1. InP (space group F-43m) doped with Mg to 1.2×10²¹ cm⁻³ (6.25% substitution of In), periodic array of neutral dopants, at the undoped r2SCAN+rVV10 lattice, no spin-orbit coupling: LAK on r²SCAN geometries (remark: the same calculation in HSE06 missed its lab check) computed carrier-induced bandgap shift at matched hole density (undoped host, uniform neutralising background) 0.018 eV, optical gap widening in a charged cell of the undoped host with as many holes and a uniform negative background 0.477 eV, conductivity effective mass of the undoped host with an equal hole concentration in jellium 0.581 m_0, unscreened plasmon energy of the undoped host at matched hole density in a homogeneous neutralizing background 1.71 eV
2. beta-Si3N4, C–O complex (C_Si–O_N), charge -1, C1 symmetry, atom: the defect's C, with 3 N and 1 Si as neighbours: r2SCAN meta-GGA largest wavenumber from the one-atom partial Hessian (rest of the lattice frozen) 839 cm⁻¹, single-atom vibrational frequency along the axis of intermediate stiffness with all other atoms frozen 713 cm⁻¹, lowest vibrational wavenumber from the single-atom partial Hessian (all other atoms frozen) 683 cm⁻¹